DFT results

| Crystal | Space group | System | Functional | Lowest optical phonon at the zone centre (negative if imaginary) [cm⁻¹] |
|---|---|---|---|---|
| Ir$_4$CaSrGe$_4$ | Cmmm, no. 65 | - | r2SCAN | 77.84 |
| Ta$_2$BaF$_6$ | P$\bar{3}$1m, no. 162 | same cell size and shape as BaV$_2$F$_6$ | PBEsol | -117.3 |